gaseous SnCl3(OCH2CF3), name: trichloro(2,2,2-trifluoroethoxo)tin; ωB97M-V//ωB97X-D3(BJ); Cl 3p share of the extra electron's orbital in the relaxed anion: 44 %; Sn 5s share of the extra electron's orbital in the relaxed anion: 34 %; Sn 5p share of the extra electron's orbital in the relaxed anion: 15 %; root-mean-square radius of the extra electron's orbital in the relaxed anion: 2.3 Å
gaseous SnCl3(NSi2H6), name: trichloro(disilylamido)tin; ωB97M-V//ωB97X-D3(BJ); Cl 3p share of the extra electron's orbital in the relaxed anion: 42 %; Sn 5s share of the extra electron's orbital in the relaxed anion: 31 %; Sn 5p share of the extra electron's orbital in the relaxed anion: 18 %; root-mean-square radius of the extra electron's orbital in the relaxed anion: 2.3 Å